Computed values

[r²SCAN on r²SCAN+rVV10 geometries] clean Ru(0001) surface, surface Ru atom (bonded to 9 Ru, and to Si of the adsorbate; level with the adsorbate-free surface's top heavy atom) beside reacted SiH3 (split into SiH (on Ru) and 2 × H (on Ru)), surface concentration Γ = 0.99 nm⁻² (remark: other products may be lower): Bader atomic charge q(Ru) in the electronic ground state = -0.26 e, Bader charge on core-ionised Ru, counting the hole's positive charge = -0.53 e
[PBE0-D3(BJ)//ωB97X-D3(BJ)] gas-phase ligand-exchange reaction TaBr5 + AlH3 → TaHBr4 + AlH2Br (remark: not checked against measurements): enthalpy of the singlet transition state for step 2 of 2 relative to the separated reactants at 298 K = -105.5 kJ/mol
[PBEsol] columbium [Im-3m], vacancy (remark: this method makes the host too soft in shear; this method missed its lab check): formation energy relative to the unstrained crystal at -1.5% hydrostatic volume strain = -141 meV, formation energy relative to the unstrained crystal at +1.5% hydrostatic volume strain = 128 meV, formation energy relative to the unstrained crystal at -2% biaxial strain in the (110) plane = -178 meV, formation energy relative to the unstrained crystal at +2% biaxial strain in the (110) plane = 23 meV, formation energy relative to the unstrained crystal at -1% strain under [100] uniaxial stress = -36 meV, formation energy relative to the unstrained crystal at +1% strain under [100] uniaxial stress = 20 meV
[optB88-vdW//r²SCAN+rVV10] bare W(110), reaction [CH2O]* + Mo(PhEt)2 → [CH2O]Mo(PhEt)* + PhEt (Mo(PhEt)2 = bis(ethylbenzene)molybdenum) at a full inhibitor layer of trimethoxy(propyl)silane (bound by Si(nPr)(OMe)3 → SiC5H13O2* + CH2O* + ½ H2; 2.0 per nm²), 1.48 nm² cell (remark: not checked against measurements): ΔE_rxn (separated reactants → separated products) = 1.14 eV
[RPBE ΔSCF on r²SCAN+rVV10 geometries] Ir(111)-(2×2) with 0.25 ML of O in fcc sites, Si atom (in C6H14NSi; bonded to N, and to O and 2 Ir of the surface) of reacted SiH3(NiPr2) (split into C6H14NSi (on Ir and O), 2 × H (on Ir) and OH (with O from the slab, with no bond to the surface)), surface concentration Γ = 0.98 nm⁻² (remark: its lab check passed, but had no case like this; other products may be lower): Si 2p3/2 core-level binding energy relative to E_F (calibrated against one experimental peak) = 100.53 eV
[LAK on r²SCAN geometries] amorphous In-Ga-Zn-O (In:Ga:Zn = 1:3:2), In atom (bonded to 5 O; 3.94 Å from the defect) at an O vacancy (charge 0; the missing O was bonded to 3 Ga; nearest metals Ga at 1.4 Å, Ga at 1.6 Å, Ga at 3.3 Å, Zn at 3.3 Å and Zn at 3.3 Å) (remark: such values missed their lab check, which had only other elements; a learned potential made the glass): quadrupole coupling constant C_Q of ¹¹⁵In = -216 MHz
[ωB97M-V/SMD//B3LYP-D4] PO(OH)2-OPO(OH)2 in water, starting structure, before any attack on the bond at the dash: P-O WBO (bond to leaving group) = 0.70, IAO atomic charge at the P centre = 2.28 e, leaving O atom charge (IAO) = -0.93 e, highest occupied molecular orbital (HOMO) energy = -11.633 eV, LUMO level (possibly a diffuse orbital) = 0.634 eV
[B3LYP-D4/C-PCM] third intermediate in the aqueous cleavage of the Si-O bond of SiF3-OSiH3 (a cluster model of SiO2) by NH3, 3 further explicit waters, etchant at 1 mol/L, associative path; at this point: adduct: d(Si–O) for the bond to the leaving group = 1.925 angstrom, silicon–nitrogen distance in the new bond = 1.949 angstrom, bond angle between the newly attached and departing groups = 85 degrees
[r2SCAN] amorphous In-Ga-Zn-O (In:Ga:Zn = 1:1:2), Zn atom (bonded to 3 O; to 4 O without the defect; 1.66 Å from the defect) at an O vacancy (charge 0; the missing O was bonded to 2 In and 2 Zn; nearest metals Zn at 1.7 Å, In at 1.7 Å, In at 2.3 Å, Zn at 3.0 Å and Ga at 3.5 Å) (remark: not checked against measurements; a learned potential made the glass; the structure isn't a minimum in HSE06; with the core hole its sign may differ): Zn 1s binding energy shift in the initial-state approximation, relative to the Zn mean in the pristine film = 0.21 eV, change in the atom's initial-state Zn 1s binding energy on introducing the defect = 0.81 eV
[harmonic transition-state theory on optB88-vdW//rev-vdW-DF2] dissociation of adsorbed CH3CH2CH2 into adsorbed CH3CHCH2 and H on the Al/Ni-terminated NiAl(110) surface (remark: the same calculation in rev-vdW-DF2 missed its lab check on barriers): log10(k_f/s⁻¹) at 200 °C = 6.1, log10(k_f/s⁻¹) at 300 °C = 7.3, log10(k_f/s⁻¹) at 400 °C = 8.1, base-10 logarithm of the per-site reverse rate constant in s⁻¹ at 300 °C and unit coverages = 7.7
[HSE06] quartz (silicon(IV) oxide) [P3_221], substitutional C on the Si site, spin magnetic moments of 1 and 0 μB in charge states -1 and -2, respectively (remark: it has rearranged away from the named sites; one charge is never the lowest (negative U); the same atoms are lower as another defect; a lower electronic state was found; such values missed their lab check): 0 K emission peak width (FWHM) for capture of a VBM hole by the -2 charge state = 0.73 eV
[r²SCAN+rVV10//rev-vdW-DF2] the reaction Mo(EtCp)* + H* → Mo* + EtCpH* on Mo(110), EtCpH: 1-ethylcyclopentadiene (remark: this method puts whole depositions too far uphill): reaction energy at infinite separation of the adsorbed species = 0.77 eV
[r²SCAN ΔSCF on r²SCAN+rVV10 geometries] amorphous Al2O3 bearing 7.2 OH groups per square nanometer, surface Al atom (bonded to 5 O, and to N of the adsorbate; 1.9 Å below the adsorbate-free surface's top heavy atom) beside intact adsorbed benzotriazole, surface concentration Γ = 0.90 nm⁻² (remark: its lab check passed, but had no case like this; one small patch, and a learned potential made the glass; the surface is metastable, as it has a lower form; its calibration, in a metal, may not carry over): Al 2p3/2 XPS binding energy referred to the vacuum level of the surface before adsorption and calibrated to a single measured peak = 79.73 eV
[scalar-relativistic MP2] an isolated pair of neutral Ne and La atoms, lowest electronic state found, relative to the separate atoms (remark: not checked against measurements): pair potential V(r) at r = 0.2 Å = 9911.5 eV, pair potential V(r) at r = 0.25 Å = 6097.9 eV, pair potential V(r) at r = 0.3 Å = 4044.7 eV, pair potential V(r) at r = 0.35 Å = 2804.8 eV, pair potential V(r) at r = 0.4 Å = 1980.3 eV, pair potential V(r) at r = 0.45 Å = 1427.9 eV
[ωB97M-V/SMD//B3LYP-D4] third transition state in the aqueous cleavage of the Ge-Sn bond of Ge(OH)3-SnH3 (a cluster model of GeSn) by F⁻, 3 further explicit waters, etchant at 1 mol/L, associative path; at this point: Ge-O forms: IAO atomic charge at the Ge centre = 1.82 e, leaving Sn atom charge (IAO) = -0.21 e, Wiberg index of the developing Ge···O bond = 0.07
[r²SCAN on HSE06 geometries] 4H-carborundum [P6_3mc], F-F pair (F_C–F_i), 4H polytype, charge +1, spin 1/2, on the quasi-cubic site of C, about C1 symmetry, nucleus: F with 2 Si at 1.76 to 1.80 Å, part of the defect, 2.95 Å from the atom with the most spin (remark: probably depends on the cell's size; in a test radical the isotropic part was over 25% off the all-electron value): a_iso(¹⁹F) = 842 MHz, ¹⁹F axial hyperfine parameter (A∥ − a_iso)/2 = -7.33 MHz
[r²SCAN+rVV10] O-site vacancy at the (110)-plane 180° domain wall in Pca2₁ orthorhombic HfO2, with the tetragonal pattern reversed and the polar layers in register, charge 0, defect at (0.25, 0.75, 0.25) of the non-polar parent's cell, 3-fold O site, one defect per 73 Å² of wall, wall moving with oxygen crossing the cation plane (remark: not checked against measurements; depends on the cell's width): migration barrier for the domain-wall step through the defect, easier direction = 0.245 eV, migration barrier for the domain-wall step through the defect, harder direction = 0.504 eV, overall activation energy for the domain wall to cross the defect, easier direction = 0.574 eV, overall energy barrier for the domain wall to pass the defect, harder direction = 0.581 eV, activation energy for motion of an equal area of pristine domain wall = 0.264 eV
[r²SCAN+rVV10] iPrOH adsorbed on bare TiN(100), coverage 0.86 per nm², intact: shortest O-Ti bond length between adsorbate and surface = 2.28 angstrom, O-H(ads)···N hydrogen bond length (shortest, H···N) = 2.20 angstrom, largest change in C-O bond length on adsorption = 0.018 angstrom, largest change in O-H bond length on adsorption = 0.012 angstrom
[PBEsol on r²SCAN geometries] zinc monoxide [P6_3mc], interstitial Cu at the I2 stacking fault on (0001), q = +1 (remark: not checked against measurements): minimum segregation energy over sites in the planar fault, for the side of the polar fault on which the defect has the lower energy, negative if bound to the fault = -0.157 eV
[r2SCAN] a-InGaZnO4 (cooling rate 270 K/ps), O atom (bonded to 2 In and 1 Zn; 2.86 Å from the defect) at an O vacancy holding one H (charge -1; as H on metal; the missing O was bonded to 1 In, 1 Ga and 2 Zn; nearest metals Ga at 1.9 Å, Zn at 2.4 Å, Zn at 2.5 Å, In at 2.9 Å and Ga at 3.4 Å) (remark: not checked against measurements; a learned potential made the glass; it may ionize in a larger cell; metals trap two of the electrons, and in HSE06 such forms are almost never as stable as charge +1; without the cell's charged background, about 0.2 eV higher per unit of positive charge; with the core hole its sign may differ): O 1s binding energy shift in the initial-state approximation, relative to the O mean in the pristine film = -0.49 eV, change in the atom's initial-state O 1s binding energy on introducing the defect = 0.30 eV
[PBEsol ΔSCF on r²SCAN geometries] wurtzite gallium mononitride [P6_3mc], interstitial F atom, charge -1, atom: F with 6 Ga at 1.98 to 2.56 Å and 6 N at 2.31 to 2.43 Å, part of the defect (remark: such values missed their lab check, which had only other elements): F 1s BE shift referenced to the fluorine-on-nitrogen defect with charge +2 = -3.31 eV
[HSE06 on r²SCAN+rVV10 geometries] isolated slab with 8 metal-atom layers built from bulk non-polar Pbcn ZrO2 in the (100) orientation, indices in the a, b, c = 5.0, 5.6, 5.2 Å setting, adsorbate-free (remark: this method missed its lab check; the Pbcn crystal isn't quite a minimum; it may have no barrier to the lower form; only metastable; the k-mesh can miss a band edge): bulk-referenced ionization potential (average of the two surfaces) = 8.81 eV
[scalar-relativistic Hartree-Fock] an isolated pair of neutral Ag and Sn atoms, lowest electronic state found, relative to the separate atoms (remark: not checked against measurements): pair potential V(r) at r = 1.4 Å = 48.41 eV, pair potential V(r) at r = 1.5 Å = 31.28 eV, pair potential V(r) at r = 1.6 Å = 20.24 eV, pair potential V(r) at r = 1.8 Å = 8.355 eV, pair potential V(r) at r = 2 Å = 3.192 eV, pair potential V(r) at r = 2.2 Å = 0.918 eV
[r2SCAN] Si dangling bond (backed by three O) with added H near the interface of SiO2 on Si(001) (model 2), a-SiO2 side of interface 1, d = 2.6 Å (remark: one site in one model; a lower structure may be missing; the same calculation in HSE06 missed its lab check): H binding energy at fixed charge state q = 0 (free-atom reference, positive = bound) = 4.26 eV, dissociation energy to release a free H atom with the Fermi level at the VBM of Si (positive if bound) = 4.26 eV, binding energy relative to an isolated H atom with the Fermi level at Si midgap (positive = bound) = 4.26 eV, dissociation energy to release a free H atom with the Fermi level at the CBM of Si (positive if bound) = 4.26 eV
[PBEsol] scandium-doped ZrO2 in the polar Pca2_1 phase, Sc on 6.25% of cation sites with compensating V_O on 1.56% of O sites, film orientation (001), biaxial strain -1%, one Zr30Sc2O63 SQS, switching path: uniform, polar ↔ spacer layer swap (remark: not checked against measurements): transition-state energy for polarization switching, relative to the initial polar state = 36.2 meV per formula unit, energy of the switched state referenced to the as-built state, dopants staying on the same sites = 15.5 meV per formula unit, half of the polarisation reversal 2P_s along the c-axis = 52.7 μC cm⁻²
[rev-vdW-DF2] surface decomposition of CH3O* to CH3* + O* on the Si termination of CoSi2(111) (remark: not checked against measurements): reaction energy at infinite separation of the adsorbed species = -0.32 eV
[PBE0-D3(BJ)] gas-phase reaction SbMe2(SH) → SbMe2 + SH (remark: not checked against measurements): bond dissociation enthalpy, ΔH_298 = 271.3 kJ/mol, reaction entropy ΔS_r (298 K, 1 bar) = 144 J/(mol K)
[r²SCAN-D4//ωB97X-D3(BJ)] ReF(g) + e⁻ → Re(g) + F⁻(g) (remark: not checked against measurements; includes a large, rough spin-orbit shift; a ground state's spin is unsure): 0 K thermochemical limit for the reaction = 1.45 eV
[LDA] magnesium-doped HfO2 in the polar Pca2_1 phase, Mg on 3.12% of cation sites with compensating V_O on 1.56% of O sites, (111) thin film under +3% epitaxial strain, equal biaxial, one Hf31MgO63 SQS supercell, single-domain, Cartesian 1 along the longest lattice vector of the polar cell, 3 along +P with fluorite as the zero of polarization (remark: not checked against measurements): elastic constant C11 = 285 GPa, elastic constant C22 = 383 GPa, elastic constant C33 = 388 GPa, elastic constant C23 = 118 GPa, elastic constant C13 = 81 GPa, elastic constant C12 = 106 GPa
[r²SCAN+rVV10] (Zn, Ti)-codoped w-GaN with Zn on 8.33% and Ti on 8.33% of cation sites, (0001) layer biaxially strained by -2%, one Ga40Zn4Ti4N48 quasirandom cell, no configurational averaging (remark: not checked against measurements): ε_11^S (static, ⊥ c) = 9.95, ε_33^S (static) = 11.80
[r²SCAN-D4/SMD//B3LYP-D4 with 12 explicit outer waters] acid dissociation [Sr(H2PO4)(H2O)7]⁺ ⇌ [Sr(HPO4)(H2O)7] + H⁺ in water, ligand, in any protonation state: phosphate (remark: the same calculation in ωB97M-V/SMD missed its lab check; the method's mean absolute error on like measurements is 2.6 log units): −log₁₀ K_a (T = 25 °C) = 4.4
[r2SCAN] copper [Fm-3m], Ti-O pair (Ti on Cu's site and interstitial O), 108-atom host supercell (remark: not checked against measurements): binding energy of the lowest-energy configuration found (positive = attractive) = 1.327 eV